First-principles data

Formula, Symmetry, System, Theory, Remark, Result
monoclinic BiSr4I5, C2/m, "bismuth antisite on the iodine site (Bi_I), site 2c at 0 0 0.5", r2SCAN+rVV10 with HSE06 band edges, -, N_unpaired (q = +1) 1; N_unpaired (q = 0) 2; N_unpaired (q = -1) 1; N_unpaired (q = -2) 0.00
rhombohedral SrZr4As6O24, R-3, "zirconium-site aluminum (Al_Zr), site 6c at 0 0 0.15", r2SCAN with HSE06 band edges, further charges may be stable, N_unpaired (q = 0) 1; N_unpaired (q = -1) 0.00
stannite-type CdCu2GeTe4, -, germanium monovacancy (V_Ge), r2SCAN+rVV10 with HSE06 band edges, further charges may be stable, N_unpaired (q = +2) 0.00; N_unpaired (q = -2) 2; N_unpaired (q = -3) 1
wurtzite ZnSe, P63mc, In on Zn's site, r2SCAN with HSE06 band edges, further charges may be stable, N_unpaired (q = +1) 0.00; N_unpaired (q = 0) 1
WMoSe4, P-6m2, "F on Se's site, site 2i at 2/3 1/3 0.37", r2SCAN+rVV10 with HSE06 band edges, -, N_unpaired (q = +1) 0.00; N_unpaired (q = 0) 1; N_unpaired (q = -1) 0.00
Sr2ZnBiP, P21/m, Al on Zn's site, r2SCAN+rVV10 with HSE06 band edges, -, N_unpaired (q = +1) 0.00; N_unpaired (q = 0) 1
Ge(SeO3)2, P21/c, Ge vacancy, r2SCAN with HSE06 band edges, -, N_unpaired (q = +4) 2; N_unpaired (q = +3) 1; N_unpaired (q = +2) 0.00; N_unpaired (q = +1) 1; N_unpaired (q = 0) 0.00; N_unpaired (q = -2) 0.00
Zn3P2S8, P-4n2, "S on Zn's site, site 4h at 0 0.5 0.02", r2SCAN with HSE06 band edges, further charges may be stable, N_unpaired (q = 0) 0.00; N_unpaired (q = -1) 1; N_unpaired (q = -2) 0.00
CaAg2O4, I41/a, La on Ca's site, r2SCAN with HSE06 band edges, further charges may be stable, N_unpaired (q = +1) 0.00; N_unpaired (q = 0) 1
tetragonal Mg2K2AsP, P4mm, phosphorus monovacancy (V_P), r2SCAN+rVV10 with HSE06 band edges, -, N_unpaired (q = +2) 1; N_unpaired (q = +1) 0.00; N_unpaired (q = 0) 1
tetragonal ThNI, P4/nmm, iodine antisite on the nitrogen site (I_N), r2SCAN+rVV10 with HSE06 band edges, -, N_unpaired (q = +2) 0.00; N_unpaired (q = +1) 1
wurtz-stannite CdCu2SiSe4, -, "selenium monovacancy (V_Se), site 4b at 0.23 0.16 0.64", r2SCAN with HSE06 band edges, -, N_unpaired (q = +2) 0.00; N_unpaired (q = 0) 0.00; N_unpaired (q = -1) 1; N_unpaired (q = -2) 0.00
double perovskite SmSr2SbO6, -, strontium-site lithium (Li_Sr), r2SCAN with HSE06 band edges, -, N_unpaired (q = +1) 0.00; N_unpaired (q = 0) 1; N_unpaired (q = -1) 0.00
double perovskite NbTmBa2O6, -, barium monovacancy (V_Ba), r2SCAN with HSE06 band edges, further charges may be stable, N_unpaired (q = +2) 0.00; N_unpaired (q = 0) 0.00; N_unpaired (q = -1) 1; N_unpaired (q = -2) 0.00
BaSb2O6, P-31m, interstitial Sb, r2SCAN with HSE06 band edges, further charges may be stable, N_unpaired (q = +5) 0.00; N_unpaired (q = +3) 0.00; N_unpaired (q = +2) 1; N_unpaired (q = +1) 0.00
monoclinic TiAl4O8, C2/m, titanium-site niobium (Nb_Ti), r2SCAN with HSE06 band edges, further charges may be stable, N_unpaired (q = +1) 0.00; N_unpaired (q = 0) 1